Formula & Symmetry & Theory & Result \\
\hline
Mg2Zr3Rh3 & P63/mcm & r2SCAN & quadrupole coupling size (Zr) 19.2 MHz; highest NQR line (Zr) 5.76 MHz; field gradient Vzz (Rh) -5.68 ×10²¹ V/m²; field gradient's asymmetry (Rh) 0.06 \\
orthorhombic barium calcium gallium telluride Ba$_2$CaGaTe$_5$ & #36 & r2SCAN+rVV10 & quadrupole coupling size (Ga) 8.96 MHz; highest NQR line (Ga) 4.61 MHz \\
tetragonal hafnium rhodium palladium boride Hf$_2$Rh$_4$Pd$_2$B & #139 & r2SCAN & quadrupole coupling size (Pd) 57.2 MHz; highest NQR line (Pd) 17.2 MHz; field gradient Vzz (Rh) -3.90 ×10²¹ V/m²; field gradient's asymmetry (Rh) 0.36; field gradient Vzz (B) 0.58 ×10²¹ V/m²; field gradient's asymmetry (B) 0.00 \\
tetragonal KNaNbOF$_5$ & #129 & r2SCAN & quadrupole coupling size (Na) 1.68 MHz; highest NQR line (Na) 0.839 MHz; field gradient Vzz (Nb) -11.4 ×10²¹ V/m²; field gradient's asymmetry (Nb) 0.00; quadrupole coupling size (Nb) 88.0 MHz; highest NQR line (Nb) 14.7 MHz \\
tetragonal NbNiRhGa intermetallic & #119 & r2SCAN & quadrupole coupling size (Ga) 20.6 MHz; highest NQR line (Ga) 10.3 MHz \\
GeTaS2 & P63/mmc & r2SCAN & quadrupole coupling size (Ta) 766 MHz; highest NQR line (Ta) 164 MHz; field gradient Vzz (S) 2.48 ×10²¹ V/m²; field gradient's asymmetry (S) 0.00; quadrupole coupling size (S) 4.16 MHz; highest NQR line (S) 2.08 MHz \\
hexagonal Ca$_2$Pt$_3$Cu intermetallic & #194 & r2SCAN & quadrupole coupling size (Cu) 28.6 MHz; highest NQR line (Cu) 14.3 MHz \\
monoclinic barium strontium calcium oxide Ba$_2$SrCaO$_4$ & #10 & r2SCAN & quadrupole coupling size (Ca) 1.30 MHz; highest NQR line (Ca) 0.279 MHz \\
trigonal bismuth indium telluride Bi$_2$In$_2$Te$_5$ & #164 & r2SCAN+rVV10 & quadrupole coupling size (In) 70.8 MHz; highest NQR line (In) 11.8 MHz \\
orthorhombic Hf$_3$Ti$_2$Zn intermetallic & #65 & r2SCAN & quadrupole coupling size (Zn) 6.72 MHz; highest NQR line (Zn) 1.83 MHz \\
monoclinic strontium thorium iodide SrThI$_6$ & #15 & r2SCAN+rVV10 & quadrupole coupling size (Th) 96.6 MHz; highest NQR line (Th) 27.8 MHz \\
triclinic C$_7$H$_8$BBrO$_3$ & #2 & r2SCAN+rVV10 & quadrupole coupling size (Br) 541 MHz; highest NQR line (Br) 271 MHz \\